Calculated properties

half-Heusler ZrNiBi, geometry optimized at the r²SCAN level / HSE06 hybrid DFT / ballistic conductance per area (across the (001) plane) 0.548 ×10¹⁵ S/m² / ballistic conductance per area (across the (110) plane) 0.587 ×10¹⁵ S/m² / ballistic conductance per area (across the (111) plane) 0.615 ×10¹⁵ S/m²
inward H diffusion at stepped Mo(321), weakest-bound H_ads of 8 per cell (14.4 atoms nm⁻²), starting in the first 2.15 Å below the surface and ending 2.15–4.3 Å below it, both at minimum-energy sites, coadsorbates staying on the surface / rev-vdW-DF2 (remark: not checked against measurements) / overall barrier (without zero-point energy) 0.48 eV / zero-point correction to the barrier -0.04 eV / rate prefactor (300 °C) 1e+13 s⁻¹
Bi-doped antipolar orthorhombic Pbca Hf$_{0.5}$Zr$_{0.5}$O$_2$ with 18.8% Bi on the cation sites and 4.69% charge-compensating O vacancies on the O sites, zero pressure, one Hf$_{13}$Zr$_{13}$Bi$_6$O$_{61}$ SQS / DFT-LDA (remark: not checked against measurements) / shortest edge of the pseudocubic cell 5.017 Å / middle edge of the pseudocubic cell 5.106 Å / longest edge of the pseudocubic cell 5.272 Å
gaseous InCl3(AsH3) / PBE0-D3(BJ) / dipole moment 5.43 D / HOMO energy -8.81 eV / calculated HOMO-LUMO gap 6.71 eV / zero-point energy 71.7 kJ/mol / standard entropy at 298 K 428 J/(mol K) / harmonic wavenumber of the strongest infrared band 374 cm-1
SiFI(a) → SiF(a) + I(a) on the Si-terminated (110) face of Mo$_3$Si / r²SCAN+rVV10//rev-vdW-DF2 (remark: not checked against measurements) / reaction energy (each species adsorbed separately) -0.11 eV
one Ga atom on a substrate-free 1T-PtSe$_2$ single layer with an isolated Se vacancy in the upper atomic plane of Se, at the site where it settles coming from above, 47 atoms per repeat unit of the sheet / r²SCAN+rVV10 / highest filled level relative to the vacuum (on the atom's side) -5.26 eV / lowest empty level relative to the vacuum (on the atom's side) -5.10 eV
amorphous In-Zn-O with In:Zn = 1:3, Zn atom (bonded to 5 O at 2.03 to 2.24 Å), undefected host, quenched structure no. 3 / HSE06 on r²SCAN geometries (remark: such values missed their lab check; a learned potential made the glass) / quadrupole coupling C_Q of ⁶⁷Zn 18.1 MHz
Si(001) 2×1 surface without co-adsorbates, reaction Cl* + H* → HCl(g) (recombinative desorption) at neighbouring atoms of two dimers in one row (Si-Cl and Sn-H), lateral cell area of 2.36 nm² / transition-state theory on rev-vdW-DF2//r²SCAN+rVV10 (remark: r2SCAN+rVV10 missed its lab check on barriers; a state with two lone dangling bonds may have a lower, spin-polarized form; the saddle may be that of another motion) / log10 of the rate constant of crossing the barrier in s⁻¹ (400 °C) 3.5 / log10 of the rate constant of crossing the barrier in s⁻¹ (600 °C) 5.9 / log10 of the rate constant of crossing the barrier in s⁻¹ (800 °C) 7.4 / log10 of the rate constant of crossing the barrier in s⁻¹ (1000 °C) 8.5
ALD surface step N$_2$H$_4$* + Cl* → NH$_2$NH* + HCl* on Rh(111) with 4.0 nm⁻² of preadsorbed Cl, lateral cell area: 1.01 nm² / harmonic transition-state theory on r²SCAN+rVV10//rev-vdW-DF2 (remark: the same calculation in rev-vdW-DF2 missed its lab check on clean surfaces' barriers; the slab's lower magnetic state isn't used) / log10 of the forward rate constant in s⁻¹ (200 °C, per site at unit coverages) 0.3 / log10 of the forward rate constant in s⁻¹ (300 °C, per site at unit coverages) 2.7 / log10 of the forward rate constant in s⁻¹ (400 °C, per site at unit coverages) 4.4
adsorbate-free Ru (0001) facet, surface Ru atom (bonded to 9 Ru, and to Mo of the adsorbate; 0.1 Å below the adsorbate-free surface's top heavy atom) beside intact adsorbed MoCl5, 0.99 nm⁻² coverage / r²SCAN on r²SCAN+rVV10 geometries / Bader charge of Ru (ground state) -0.05 e / Bader charge of Ru (with the core hole, counting its charge) -0.34 e / local spin moment of Ru (ground state) -0.17 μB / local spin moment of Ru (with the core hole) -0.03 μB
Sc-doped antipolar orthorhombic Pbca Hf$_{0.5}$Zr$_{0.5}$O$_2$ with 6.25% Sc on the cation sites and 1.56% charge-compensating O vacancies on the O sites, zero pressure, one Hf$_{15}$Zr$_{15}$Sc$_2$O$_{63}$ SQS / DFT (PBEsol) (remark: not checked against measurements) / shortest edge of the pseudocubic cell 5.008 Å / middle edge of the pseudocubic cell 5.069 Å / longest edge of the pseudocubic cell 5.225 Å
polar orthorhombic (Pca21) Hf0.5Zr0.5O2 with Be on 3.12% of the cation sites and compensating vacancies on 1.56% of the O sites, stress-free, one quasi-random Zr16Hf15BeO63 cell, uniform polarization reversal with oxygen crossing the cation planes, through Pbcm / DFT-LDA (remark: the same calculation in r2SCAN+rVV10 missed its lab check; real films switch at far lower fields) / intrinsic coercive field from the path's steepest slope (forward) 15.1 MV/cm / intrinsic coercive field from the path's steepest slope (backward) 15.2 MV/cm
freestanding 2H-WS$_2$ (monolayer, 4% biaxial tensile strain) with one S interstitial inside the sheet / HSE06 hybrid DFT (remark: a charge is only barely stable) / most stable charge with Fermi level in mid gap 0.00 e / highest stable charge 1 e / lowest stable charge 0.00 e
amorphous SiO$_2$ with a methylated surface, used as a model of SiOCH, having 2.8 Si-CH$_3$ and 1.4 OH per square nanometer, tricarbonyl(1,3-cyclohexadiene)ruthenium adsorbed on a full inhibitor layer of butylphosphonic acid (bound by BuPO3H2 + OH* → PC4H10O3* + H2O; 0.7 per nm²), slab cell with a surface area of 1.45 nm² / transition-state theory on optB88-vdW//r²SCAN+rVV10 (remark: not checked against measurements; one patch of a glass that a learned potential made; the slab may have a lower form; with estimated vibrations) / Arrhenius activation energy of molecular desorption (250 °C) 0.78 eV / log10 of the rate constant of molecular desorption in s⁻¹ (150 °C) 8.8 / log10 of the rate constant of molecular desorption in s⁻¹ (250 °C) 10.6 / log10 of the rate constant of molecular desorption in s⁻¹ (350 °C) 11.7
Pd2Sb (Cmc21), r2SCAN structure, axes a < c < b / HSE06 hybrid DFT / ballistic conductance per area (across the (111) plane) 0.263 ×10¹⁵ S/m²
beta-Si3N4 (P63/m), Si on N's site, in its lowest form at each charge / r2SCAN meta-GGA (remark: not checked against measurements) / lowest principal value of the elastic dipole (positive if it expands the crystal) (charge +1, Fermi level at the valence band top) 3.6 eV / middle principal value of the elastic dipole (positive if it expands the crystal) (charge +1, Fermi level at the valence band top) 34.2 eV / highest principal value of the elastic dipole (positive if it expands the crystal) (charge +1, Fermi level at the valence band top) 34.2 eV
clean ($\bar{1}$11) surface of monoclinic HfO$_2$, ordered monolayer of the phosphonic acid C11H26NO3P (R-PO(OH)2 → RPO3H* + H*, R = 11-aminoundecyl, H* on a surface anion), coverage 4.58 molecules nm⁻², 2 per surface cell / rev-vdW-DF2 (remark: a proton has passed between the heads, so the equation gives their average form) / number of gauche bonds in the tails 0 per cell / mean number of bonds to the surface 1.5 per molecule / mean bond length from the molecule's O to the surface's Hf 2.16 Å
4H-silicon carbide (P6$_3$mc), C–N complex (C$_{\mathrm{i}}$–N$_{\mathrm{i}}$), 4H polytype, -1 charge state, C site with 4 Si neighbors at 1.89 Å / r2SCAN meta-GGA (remark: such values missed their lab check) / initial-state C 1s binding-energy shift from the perfect crystal (one atom 1.0 Å from the defect's centre) 0.27 eV / initial-state C 1s binding-energy shift from the perfect crystal (one atom 1.1 Å from the defect's centre) -0.99 eV / initial-state C 1s binding-energy shift from the perfect crystal (one atom 2.5 Å from the defect's centre) -0.73 eV / initial-state C 1s binding-energy shift from the perfect crystal (one atom 2.6 Å from the defect's centre) -0.74 eV / initial-state C 1s binding-energy shift from the perfect crystal (one atom 2.7 Å from the defect's centre) -0.45 eV / initial-state C 1s binding-energy shift from the perfect crystal (one atom 3.2 Å from the defect's centre) -0.85 eV
gaseous GeMe3(NC4H8), name: trimethyl(pyrrolidino)germane / ωB97X-D3(BJ) / largest C-Ge-N angle 111 degrees
amorphous In-Ga-O with In:Ga = 1:5, O atom (bonded to 3 Ga; 2.70 Å from the defect) at interstitial H (charge -1; as H on metal; nearest metals Ga at 1.5 Å, Ga at 2.5 Å, In at 2.5 Å, Ga at 3.0 Å and Ga at 3.2 Å) / LAK on r²SCAN geometries (remark: such values missed their lab check; a learned potential made the glass; usually not the lowest form at this charge; includes a lasting rearrangement of the glass) / quadrupole coupling C_Q of ¹⁷O 3.91 MHz
As_Se defect in a free-standing 1T-ZrSe$_2$ monolayer / r²SCAN+rVV10 (remark: depends on the cell's size; such values missed their lab check) / transition level above valence band (+2/+1) -0.31 eV / transition level below conduction band (+2/+1) 1.15 eV / transition level relative to the vacuum level (+2/+1) -6.30 eV
rutile cell of 8 TiO$_2$ formula units in which hafnium replaces 1 of the titanium atoms, (001)-oriented film under 0% biaxial strain, space group C2/m / r²SCAN+rVV10 (remark: not checked against measurements) / effective coordination number of Hf 6 / largest displacement of Hf from its ideal site 0.00 Å / largest displacement of O from its ideal site 0.11 Å
Mg-substituted ZnO in the layered hexagonal phase, kept flat, with Mg at 16.7% cation-site occupancy, in-plane cell vectors of the wurtzite phase's (0001) plane scaled by -2% biaxial strain, one special quasi-random Zn$_{40}$Mg$_8$O$_{48}$ cell / DFT-LDA (remark: not checked against measurements) / lattice constant a 3.131 Å / lattice constant c 5.194 Å
O-terminated TiN(111) (1 ML of O on the sites of the next N layer, with H on one third of the O atoms), surface Ti atom (bonded to 3 O, and to 2 F and N of the adsorbate; 0.9 Å above the adsorbate-free surface's top heavy atom) beside reacted NF3 (split into F2N (on Ti) and F (on Ti)), 1.08 nm⁻² coverage / PBEsol ΔSCF on r²SCAN+rVV10 geometries (remark: its lab check passed, but had no case like this; an idealized termination; its calibration, in a metal, may not carry over; other products may be lower) / core-level Ti 2p3/2 binding energy (from the Fermi level, calibrated to one measured line) 456.01 eV